Ag2CoBr4 [I-42m]
functional: SevenNet-0 (machine-learned potential)
elastic constant C11: 7.62 GPa
elastic constant C12: 1.45 GPa
elastic constant C13: 10.68 GPa
elastic constant C33: 19.51 GPa
elastic constant C44: 5.84 GPa
highest zone-centre vibration of the computed cell: 204.5 cm⁻¹

K2PbGeBr6 [R3], at 1.5 GPa
functional: HSE06 hybrid DFT
theoretical band gap: 2.34 eV

Li2CrInO4 [C2/m]
functional: PBEsol+U
magnetic moment: 0.00 μB per atom

Er3 In1 N1 [Pm3̄m]
functional: HSE06 hybrid DFT
theoretical band gap: 0.00 eV

Ca2 Ge2 Ni1 Rh1 [P4̄m2]
functional: HSE06 hybrid DFT
formation energy: -0.64 eV per atom

Sn2Si3 [Cm]
functional: vdW-DF2
remark: doubtful
density of states within about 0.2 eV of the Fermi level: 0.065 states/eV per atom

Al1 As2 Ga3 Sb2 [P3m1], biaxially strained by -3% in the (112̄0) plane, cell otherwise fixed
functional: optPBE-vdW
lowest optical phonon at the zone centre (negative if imaginary): 29.16 cm⁻¹

Al6 Cd1 W3 Zn2 [Fmmm]
functional: r2SCAN+SOC
volume: 15.1 Å³ per atom

ZnGeSe3 [R-3]
functional: r2SCAN+D3(BJ)
formation energy: -0.32 eV per atom

Al2 N1 P1 [Pmn2₁], -2% (001) biaxial strain
functional: PET-MAD-S 1.6 (machine-learned potential)
mean lattice thermal conductivity at 300 K: 41.56 W/(m K)
mean lattice thermal conductivity at 300 K with a single isotope of each element: 41.56 W/(m K)

In1 Mg2 Na1 S2 Se2 [Fmm2]
functional: GGA-PBEsol
electron effective mass: 0.23 electron masses

Al4AsTe3 [I4/mmm]
functional: SevenNet-0 (machine-learned potential)
volume: 23.9 Å³ per atom

In1 Pd1 Pt1 Zr1 [F4̄3m]
functional: r2SCAN meta-GGA
lattice constant a: 6.593 Å
density: 11.77 g/cm³
mean distance to the nearest neighbour: 2.855 Å

K1 Na1 O6 Ta2 [Fm3̄m]
functional: GGA-PBEsol
mean electronic relative permittivity: 5.396
long-wavelength refractive index (mean over directions): 2.323
birefringence (extraordinary less ordinary index): 0.000

Ta2NbN3 [P-62c]
functional: HSE06 hybrid DFT
lowest optical phonon at the zone centre (negative if imaginary): 157.4 cm⁻¹

Si1 V1 [P2₁3]
functional: GGA-PBEsol
density of states within about 0.4 eV of the Fermi level: 0.594 states/eV per atom
highest zone-centre vibration of the computed cell: 474.0 cm⁻¹